Calculations on RbMnO2 (space group No. 11) with r2SCAN+U+rVV10 yield a highest magnetic moment on any atom of 3.29 μB, a saturation magnetisation μ_0M_s of 0.00 T and an energy by which FM order is favored over the best competing order of -47 meV per magnetic atom.